{"formula": "O vacancy with added H near the interface of SiO2 on the polar faces of 4H-SiC", "case": "5.0 Å from interface 1 on the amorphous SiO2 side, Si-face (0001) 4H-SiC/SiO2 interface", "xc": "HSE06", "remark": "one site in one model; shallow levels aren't counted", "q(EF = E_VBM), 4H-SiC [e]": 1, "equilibrium defect charge with EF aligned to the bottom of the conduction band of 4H-SiC [e]": 0.00}